Calculated properties

formula; space group; system; functional; average DOS within approximately ±0.4 eV of the Fermi level [states/eV per atom]; strain energy E_s [meV per atom]; mean biaxial stress (tension positive) [GPa]
PbSi₅C₅Sn; #156; (0001) in-plane biaxial strain of -0.8%; rev-vdW-DF2; 0.128; 2.484; -3.628